Simulation summary

r2SCAN-L gives D0c AlPt3 a theoretical VBM–CBM gap of 0.0 eV. r²SCAN predicts that FeZn5 (R32) (remark: not the ground state) has a theoretical VBM–CBM gap of 0.0 eV. r²SCAN gives tetragonal CuSr2Ba2 (P4/mmm, No. 123) a theoretical VBM–CBM gap of 0.0 eV. HSE predicts that tetragonal AlAgO2 (I-42d, No. 122) has a theoretical VBM–CBM gap of 2.3 eV. In experiments on AlAgO2 (β, cristobalite type), the band gap is 2.95 eV. r2SCAN+rVV10 predicts that Al6ZrSn (Amm2) has a theoretical VBM–CBM gap of 0.0 eV. LDA gives tetragonal Si3Ge2Sn (I-4m2, No. 119) (-1.2% uniaxial strain along [001]) (remark: doubtful: the gap is so narrow that the bands may be crossed or inverted) a theoretical VBM–CBM gap of 0.1 eV. HSE predicts that TaTi3Si2Ge2 (Pmmm) has a theoretical VBM–CBM gap of 0.0 eV. r2SCAN+SOC gives tetragonal ZrLu2P3 (I4/mmm, No. 139) a theoretical VBM–CBM gap of 0.0 eV. HSE12s gives tetragonal ordered Sc2Hf0.5Zr0.5In (I4/mmm, No. 139) a theoretical VBM–CBM gap of 0.0 eV. DD-RSH-CAM gives Cs3RbN6Cl2 (P4) a theoretical VBM–CBM gap of 7.3 eV. HSE predicts that orthorhombic Ti2HfC (Cmmm, No. 65) has a theoretical VBM–CBM gap of 0.0 eV. TM gives orthorhombic Co2LuLaSi2 (Imma, No. 74) (+2.4% uniaxial strain along [100], other dimensions held) a theoretical VBM–CBM gap of 0.0 eV. HSE06+D3 predicts that monoclinic ordered Hf0.5Ti0.5S2 (P2/m, No. 10) has a theoretical VBM–CBM gap of 1.1 eV. HSE gives cubic Cd2LaMg (Fm-3m, No. 225) a theoretical VBM–CBM gap of 0.0 eV. evGW0@r2SCAN predicts that wurtzite GaN (P63mc) has a theoretical VBM–CBM gap of 3.3 eV. Experimentally, GaN (P63mc) has a band gap of 3.4 eV (hexagonal). DSH predicts that monoclinic NbGaO4 (C2/m, No. 12) has a theoretical VBM–CBM gap of 6.4 eV. HSE06+D3(BJ) predicts that Sn2S3Te (C2/m) has a theoretical VBM–CBM gap of 0.0 eV. HSE gives Mg2ZnCd2S2Te3 (Cm) a theoretical VBM–CBM gap of 1.7 eV. HSE12s gives tetragonal Ru3V2Zr (P4/mmm, No. 123) a theoretical VBM–CBM gap of 0.0 eV. HSE gives tetragonal Zn4Ag3Pd (P4/mmm, No. 123) a theoretical VBM–CBM gap of 0.0 eV. HSE12s predicts that tetragonal Ag3ScMg2 (P4/mmm, No. 123) has a theoretical VBM–CBM gap of 0.0 eV. r²SCAN gives CrAu5 (Cmmm) (-1.5% biaxial strain in the (001) plane) a theoretical VBM–CBM gap of 0.0 eV. HSE gives cubic perovskite MoBaO3 (+3.6% biaxial strain in the (001) plane) a theoretical VBM–CBM gap of 0.0 eV. HISS gives AgZn2GaO4 (I-42m) a theoretical VBM–CBM gap of 2.6 eV. HSE gives SrAl2S2Se2 (Cccm) (on the lattice of SrGa2S2Se2) a theoretical VBM–CBM gap of 4.3 eV. PBEsol0 gives orthorhombic SiO2 (C222_1, No. 20) (+3% uniaxial strain along [001]) a theoretical VBM–CBM gap of 8.1 eV. Experiment gives unstrained SiO2 (phase not stated) a band gap of 9.0 eV (indirect). LDA predicts that CdI2-type SiS2 has a theoretical VBM–CBM gap of 1.2 eV. HSE predicts that rhombohedral CrRbF6 (R-3, No. 148) (-1.2% biaxial strain in the (0001) plane) has a theoretical VBM–CBM gap of 2.9 eV. HSE gives monoclinic WTiVSi6 (P2, No. 3) a theoretical VBM–CBM gap of 0.0 eV. HSE predicts that ScRuNiIn (F-43m) has a theoretical VBM–CBM gap of 0.0 eV. B1WC predicts that orthorhombic ordered Sn0.25Si0.75 (Pmmn, No. 59) (-1.5% biaxial strain in the (010) plane) has a theoretical VBM–CBM gap of 0.8 eV. HSE predicts that monoclinic LuY3Ba4O10 (Cm, No. 8) has a theoretical VBM–CBM gap of 4.2 eV.